{"compound": "Al(NMe2)3 adsorbed on Si(100)-(2×1), with one OH and one H on each dimer, and every OH on the same side of the row", "system": "coverage 0.85 per nm², reacted: AlC6H19N3 (with H from the surface, on O)", "method": "RPBE-D3//r²SCAN+rVV10", "remark": "not checked against measurements; counts from the monomer, though the vapour can be largely dimers; other products may be lower", "reactive adsorption energy relative to the gas-phase molecule (negative = exothermic) [eV]": -2.76}
{"compound": "erbium-doped ZrO₂ in the polar Pca2_1 phase, Er on 6.25% of cation sites with compensating V_O on 1.56% of O sites", "system": "no applied stress, one SQS realization with cell contents Zr₃₀Er₂O₆₃", "method": "r2SCAN", "remark": "not checked against measurements", "one third of the trace of the optical dielectric tensor": 4.95}
{"compound": "pristine β-Ga₂O₃(010)", "system": "reaction Ga(CH3COO)2* + CH3COOH(g) → Ga(CH3COO)3* + H* (on O) at a top Ga atom (originally bonded to 3 O), cell area 1.37 nm²", "method": "rev-vdW-DF2//r²SCAN+rVV10", "remark": "not checked against measurements; a state may be metastable; the surface is metastable, as it has a lower form", "energy change on ligand uptake [eV]": -1.77}
{"compound": "an extra Mg atom in amorphous SiBCN with 8% H", "system": "charge 0, mean over cells' lowest sites", "method": "PBEsol on r²SCAN geometries", "remark": "not checked against measurements; the glass is a bond-switching model; the guest binds to a flaw of the glass in some cells; this method may prefer other sites", "formation energy in the Mg-rich limit (bulk Mg reference) [eV]": -2.90, "incorporation energy relative to an isolated Mg atom [eV]": -4.62}
{"compound": "am-InGaZnO₄", "system": "O atom (bonded to 2 Ga and 1 Zn; 2.56 Å from the defect) at interstitial H (charge -1; as H on metal; nearest metals Ga at 1.7 Å, Zn at 1.7 Å, Ga at 3.0 Å, In at 3.3 Å and Ga at 3.4 Å)", "method": "r2SCAN", "remark": "such values missed their lab check; a learned potential made the glass; the structure isn't a minimum in HSE06; usually not the lowest form at this charge", "C_Q(¹⁷O) [MHz]": 5.18, "quadrupolar asymmetry parameter η_Q": 0.52}
{"compound": "(Be, Sn)-codoped w-AlN with Be on 25% and Sn on 25% of cation sites", "system": "no applied stress, one SQS realization with cell contents Al₂₄Be₁₂Sn₁₂N₄₈", "method": "r²SCAN+rVV10", "average effective coordination number of N": 3.8, "mean interatomic distance from N to its bonded neighbors [Å]": 1.898}
{"compound": "α-PbO₂-type TiO₂ supercell (12 formula units) containing 2 B on the Ti sublattice and 1 oxygen vacancy", "system": "most stable configuration found, fully relaxed cell", "method": "HSE06 on r²SCAN+rVV10 geometries", "remark": "the same calculation in r2SCAN+rVV10 missed its lab check; the rutile cell is partly reconstructed; the rutile cell can't hold a distortion that may lower it; these methods wrongly put other TiO2 phases below rutile; the α-PbO2-type cell's phonons weren't tested", "energy difference ΔE relative to the rutile structure [meV per formula unit]": 13.0}
{"compound": "β-Si3N4", "space_group": "P63/m", "system": "interstitial Al", "method": "HSE06", "remark": "the guest may have taken a host atom's site", "d_min(Al–N), q = 0 [Å]": 1.76, "d_min(Al–N), q = -1 [Å]": 1.78}
{"compound": "initially bare Rh(100), after adsorbing 7.0 O per nm²", "system": "removal of one surface atom as Rh(g), 1.15 nm² cell", "method": "RPBE//r²SCAN+rVV10", "remark": "not checked against measurements; an upper bound; r2SCAN+rVV10's magnetism here may be an artefact", "energy required for removal at the least strongly held site found, any ligands being taken from the surface [eV]": 5.63}
{"compound": "Ga dangling bond with two As and one O back-bond near the Al₂O₃/cation-terminated In₀.₅Ga₀.₅As(001) interface", "system": "0.5 Å into the In0.5Ga0.5As from interface 2, the lower cation-terminated (001) face of In0.5Ga0.5As against Al2O3, total charge 0, reaction: among the atoms of Ga• + HF, a step that breaks In-As, In-F, Al-O and O-H and forms Ga-F, In-H and Al-F", "method": "r2SCAN", "remark": "one path at one site in one model; not checked against measurements", "reaction energy from isolated reactants to isolated products [eV]": 0.42}
{"compound": "isolated system of one neutral technetium atom and one neutral rhodium atom", "system": "state: lowest found, energy reference: free atoms", "method": "scalar-relativistic r²SCAN", "remark": "not checked against measurements", "interaction potential at an internuclear distance of 0.7 Å [eV]": 931.0, "interaction potential at an internuclear distance of 0.8 Å [eV]": 538.9, "interaction potential at an internuclear distance of 0.9 Å [eV]": 313.6}
{"compound": "aqueous cleavage of the Si-O bond of SiF-O at a corner of the cube Si8O12, whose other corners bear H (a cluster model of SiO2) by water", "system": "associative pathway in pure water, 3 extra explicit H2O", "method": "ωB97M-V/SMD//B3LYP-D4", "remark": "this method missed its lab check", "ΔG‡ at 25 °C (maximum rise in G from the reactants or any prior minimum) [kJ mol⁻¹]": 63.3, "base-10 logarithm of the per-bond Eyring rate (s⁻¹) in neat water at 25 °C": 1.7}
{"compound": "Ir", "space_group": "Fm3̄m", "system": "hop of a single Ga impurity into an adjacent Ir vacancy, 2.72 Å hop along (0, 0.5, 0.5) in fractional coordinates", "method": "r2SCAN", "remark": "not checked against measurements", "forward hop barrier [eV]": 0.34}
{"compound": "bare CoSi2(111), ending in a Si-Co-Si trilayer", "system": "surface Co atom (bonded to 7 Si, and to N of the adsorbate; 1.3 Å below the adsorbate-free surface's top heavy atom) beside intact adsorbed NO, coverage 0.91 per nm²", "method": "PBEsol ΔSCF on r²SCAN+rVV10 geometries", "remark": "its lab check passed, but had no case like this; its calibration, in a metal, may not carry over", "Co 2p3/2 XPS peak position on a Fermi-referenced binding-energy scale calibrated with one measured line [eV]": 778.64}
{"compound": "amorphous ternary oxide containing indium and zinc in a mole ratio of 1 to 3", "system": "O atom (bonded to 4 Zn; 3.68 Å from the defect) at an O vacancy holding two H (charge +2; as one H on metal and a hydroxyl; the missing O was bonded to 2 In and 2 Zn; nearest metals Zn at 1.8 Å, Zn at 2.3 Å, In at 2.5 Å, In at 2.6 Å and Zn at 2.8 Å)", "method": "r2SCAN", "remark": "not checked against measurements; a learned potential made the glass; without the cell's charged background, about 0.2 eV higher per unit of positive charge; with the core hole its sign may differ", "initial-state oxygen 1s core-electron binding energy minus its mean value in the film without defects [eV]": 0.23, "change in the atom's initial-state O 1s binding energy on introducing the defect [eV]": 0.06}
{"compound": "zinc-blende GaAs", "system": "Zn incorporated on the Ga sublattice, -1 charge state, 1 × 10²⁰ defects per cm³, at 300 K within the relaxation time approximation, excluding scattering by free carriers", "method": "PBEsol (partly with r²SCAN force constants) + T-matrix and Boltzmann transport", "remark": "the same calculation in r2SCAN missed its lab check on dopants that give free carriers; the defect's scattering is probably a little low; the change in the bonds probably reaches beyond the atoms calculated", "phonon frequency at 50% cumulative lattice thermal conductivity [THz]": 1.6, "MFP below which phonons contribute 50% of the lattice thermal conductivity [nm]": 240}